## H-passivated Si(111) surface with one H bonded to each top-layer Si, band of the C-C stretch of CH3 bonded to C (mixed with the N-C stretch of CH2 bonded to C and N; the lower in wavenumber of 2 such; 3 modes per cell) at the reacting site after the step Si-H* + Hf(NEtMe)4 → Si-Hf(NEtMe)3* + HNEtMe, 1.2 nm² supercell
DFT-PBEsol results
remark: the product may have lower forms
mean length of the stretching bonds: 1.523 Å

## (101) surface of α-cristobalite SiO2 with 4.9 Q³ silanols/nm², band of the Si-O stretch of OH bonded to La and Si (one mode per cell) at the reacting site after the step La-O-H* + Hf(NMe2)4 → La-O-Hf(NMe2)3* + HNMe2 (earlier: LaCp3 binds at O-H and loses Cp as CpH, then H2O replaces the grafted group's Cp with OH, releasing CpH (twice)), 1.6 nm² supercell
r2SCAN+rVV10 results
remark: other bonds also changed, which the equation doesn't show; the product may have lower forms
mean length of the stretching bonds: 1.654 Å
Cartesian force constant between the bond's two atoms (along the bond): 22.4 eV/Å²

## a-HfO2 surface at a coverage of 6.7 OH/nm², band of the symmetric Si-C stretch of CH3 bonded to Si (one mode per cell) at the reacting site after the step O-H* + SiMe3(NMe2) → O-SiMe3* + HNMe2, 1.2 nm² supercell
DFT-PBEsol results
remark: one small patch, and a learned potential made the glass; the product may have lower forms
mean length of the stretching bonds: 1.879 Å

## Mo(110) with no preadsorbed species, band of the C-H stretch of CH bonded to two C and Mo (the higher in wavenumber of 2 such; 2 modes per cell) at the reacting site after the step aniline → NHPh* + H* (aniline dissociates at a bond to H), 1.1 nm² supercell
DFT-PBEsol results
remark: the product may have lower forms
mean length of the stretching bonds: 1.095 Å

## amorphous InGaZnO4 with 6.9 OH per nm², band of the Ga-O stretch of O bonded to Ga and Si (mixed with the Si-O stretch of O bonded to Ga and Si; one mode per cell) at the reacting site after the step O-H* + SiH3(NiPr2) → O-SiH3* + HNiPr2, 1.2 nm² cell
r2SCAN+rVV10 results
remark: one small patch, and a learned potential made the glass; the product may have lower forms
mean length of the stretching bonds: 1.794 Å
Cartesian force constant between the bond's two atoms (along the bond): 17.7 eV/Å²
share of the named motion in the band: 67 %

## β-Si3N4(0001) with 6.0 NH2 and 6.0 NH per nm², band of the antisymmetric N-H stretch of weakly hydrogen-bonded NH2 bonded to Si (one mode per cell) at the reacting site after the step N-H* + N-Hf(NH2)3* → (N)2Hf(NH2)2* + NH3 (earlier: HfCl4 binds at N-H and loses Cl as HCl, then NH3 replaces the grafted group's Cl with NH2, releasing HCl (three times)), 1.5 nm² cell
r2SCAN+rVV10 results
remark: the product may have lower forms
mean length of the stretching bonds: 1.010 Å
Cartesian force constant between the bond's two atoms (along the bond): 42.3 eV/Å²
hydrogen-bond length from H to N: 2.33 Å

## H-passivated Ge(111) surface with one H bonded to each top-layer Ge, band of the antisymmetric C-H stretch of CH3 bonded to N (the lower in wavenumber of 2 such; 9 modes per cell) at the reacting site after the step Ge-H* + Hf(NMe2)4 → Ge-Hf(NMe2)3* + HNMe2, 1.2 nm² supercell
rev-vdW-DF2 results
remark: the product may have lower forms
mean length of the stretching bonds: 1.109 Å

## hydroxylated α-Al2O3(0001), with 15.3 bridging OH per nm², band of the O-H stretch of weakly hydrogen-bonded OH bonded to two Al (the higher in wavenumber of 2 such; 2 modes per cell) at the reacting site after the step Ru(chd)(CO)3 → Ru(chd)(CO)2* + CO (chd = 1,3-cyclohexadiene), 1.4 nm² cell
r2SCAN+rVV10 results
remark: the product may have lower forms
mean length of the stretching bonds: 0.957 Å
Cartesian force constant between the bond's two atoms (along the bond): 50.7 eV/Å²
hydrogen-bond length from H to C: 2.41 Å

## Ru(0001) with no preadsorbed species, band of the antisymmetric C-H stretch of CH3 bonded to Ru and Si (2 modes per cell) at the reacting site before the step SiMe3* → SiMe2* + Me* (earlier: SiMe3(NMe2) dissociates at its bond to NMe2), 1.0 nm² supercell
rev-vdW-DF2 results
mean length of the stretching bonds: 1.103 Å

## Ir(111) with no preadsorbed species, band of the C-H stretch of CH bonded to two C and Co (5 modes per cell) at the reacting site after the step CoCp(CO)2 → Co(C5H5)(CO)* + CO*, 1.0 nm² supercell
rev-vdW-DF2 results
remark: the product may have lower forms
mean length of the stretching bonds: 1.089 Å